Calculated properties

Formula, Symmetry, System, Functional, DOS within ~0.2 eV of E_F [states/eV per atom], Near-E_F spin polarization [%], Maximum local spin moment [Bohr magnetons]
FeCo2, I4/mmm, "(0 0 1) face, 15.9 Å thick film", DFT (LDA), 1.394, -36.88, 2.323